{"compound": "Li3ZnF6", "space_group": "R3", "system": "(10-14) surface", "method": "r2SCAN+rVV10", "specific surface energy [J/m2]": 0.53}
{"compound": "face-centered cubic Sm(311) surface", "method": "DFT-r2SCAN", "specific surface energy [J/m2]": 1.04}